Within r²SCAN + T-matrix and Boltzmann transport, N in an interstitial position in 4H-carborundum [P6_3mc] (4H, q = -1, without phonon-carrier scattering, isotropic average) (remark: this method missed its lab check on dopants that give free carriers; the defect's scattering is probably a little low) is found to have a lattice thermal conductivity (LTC) with 1 × 10^17 defects/cm^3 at T = 300 K of 427 W/(m·K), a phonon thermal conductivity at 300 K and a defect density of 1 × 10¹⁸ cm⁻³ of 414 W/(m·K), a lattice thermal conductivity κl (300 K, 1e19 defects/cm³) of 342 W/(m·K) and a lattice contribution to the thermal conductivity at 300 K with 1 × 10²⁰ defects per cm³ of 189 W/(m·K).
Ru substituting for In in bixbyite indium sesquioxide [Ia-3] (In site of S6 symmetry, q = +2, 3 unpaired e⁻, no free-carrier scattering, nd = 1×10²⁰ cm⁻³) was studied in PBEsol (partly with r²SCAN force constants) + T-matrix and Boltzmann transport (remark: the same calculation in r2SCAN missed its lab check on dopants that give free carriers; leaves out scattering by the defect's spin or reorientation; the change in the bonds probably reaches beyond the atoms calculated), where its lattice thermal conductivity at 300 K with defect scattering from the mass difference only equals 12.8 W/(m·K).
Within HSE06 (partly with r²SCAN force constants) + T-matrix and Boltzmann transport, Sc substituting for In in IGZO (ZnInGaO4) [R3m] (ordered model, charge q = 0, n_def = 1×10²⁰ cm⁻³) (remark: the same calculation in r2SCAN missed its lab check; the real, disordered material conducts heat much less well) is found to have a lattice thermal conductivity along the c axis at 300 K of 17.1 W/(m·K).
Rh on Si's site in diamond cubic Si [Fd-3m] (neutral, 1 unpaired electron) was studied in PBEsol (partly with r²SCAN force constants) + T-matrix and Boltzmann transport (remark: the same calculation in r2SCAN missed its lab check; leaves out scattering by the defect's spin or reorientation; rough, as it's largely extrapolated to long waves; rough, as its electronic state depends on the k-points), where its phonon heat conductivity for 1 × 10²¹ defects per cubic centimeter at 300 K equals 13.5 W/(m·K).
W substituting for Ge in rutile germanium oxide (defects of charge +2, no scattering by free electrons or holes, mean over crystal directions) was studied in PBEsol (partly with r²SCAN force constants) + T-matrix and Boltzmann transport (remark: the same calculation in r2SCAN missed its lab check on dopants that give free carriers; the defect's scattering is probably a little low; rough, as a distortion around the defect is nearly unstable), where its lattice thermal conductivity (LTC) with 1 × 10^17 defects/cm^3 at T = 300 K equals 44.9 W/(m·K), its phonon thermal conductivity at 300 K and a defect density of 1 × 10¹⁸ cm⁻³ equals 44.7 W/(m·K), its lattice thermal conductivity κl (300 K, 1e19 defects/cm³) equals 42.6 W/(m·K), its lattice contribution to the thermal conductivity at 300 K with 1 × 10²⁰ defects per cm³ equals 31.3 W/(m·K) and its phonon heat conductivity for 1 × 10²¹ defects per cubic centimeter at 300 K equals 13.3 W/(m·K).
Cl on P's site in zinc-blende GaP [F-43m] (neutral, Cl relaxed off the site, 1e20 defects/cm³) was studied in r²SCAN + T-matrix and Boltzmann transport (remark: this method missed its lab check; rough, as an atom is too loosely held to be harmonic), where its lattice thermal conductivity at 300 K with defect scattering from the mass difference only equals 103 W/(m·K) and its lattice thermal conductivity κL at 300 K including only the force-constant perturbation of the defect equals 24.0 W/(m·K).
Within PBEsol (partly with r²SCAN force constants) + T-matrix and Boltzmann transport, La substituting for Sn in tetragonal rutile tin(IV) oxide (defects of charge -1 at 1 × 10²⁰ cm⁻³, no scattering by free electrons or holes) (remark: the same calculation in r2SCAN missed its lab check on dopants that give free carriers; the defect's scattering is probably a little low) is found to have a κL (⊥ c, 300 K) of 22.6 W/(m·K) and a lattice thermal conductivity along the c axis at 300 K of 31.9 W/(m·K).
Ba substituting for Ga in β-gallia (Ga(tet) site, charge state -1, excluding phonon-carrier scattering, isotropic average) was studied in HSE06 (partly with r²SCAN force constants) + T-matrix and Boltzmann transport (remark: the same calculation in r2SCAN missed its lab check on dopants that give free carriers; the defect's scattering is probably a little low), where its lattice thermal conductivity (LTC) with 1 × 10^17 defects/cm^3 at T = 300 K equals 16.2 W/(m·K), its phonon thermal conductivity at 300 K and a defect density of 1 × 10¹⁸ cm⁻³ equals 16.0 W/(m·K), its lattice thermal conductivity κl (300 K, 1e19 defects/cm³) equals 14.5 W/(m·K), its lattice contribution to the thermal conductivity at 300 K with 1 × 10²⁰ defects per cm³ equals 9.77 W/(m·K) and its phonon heat conductivity for 1 × 10²¹ defects per cubic centimeter at 300 K equals 4.28 W/(m·K).